Q: What does GGA-PBEsol give for the band of the C-O stretch of CO bonded to Ru (the higher in wavenumber of 2 such; one mode per cell) at the reacting site after the step Ru(chd)(CO)3 → Ru(chd)(CO)2* + CO (chd = 1,3-cyclohexadiene) on hydroxylated α-cristobalite SiO2(101) (single silanols, 4.9 OH/nm²) (1.6 nm² cell) (remark: such values missed their lab check in r2SCAN+rVV10; the product may have lower forms)?
A: The harmonic wavenumber is 1962 cm-1.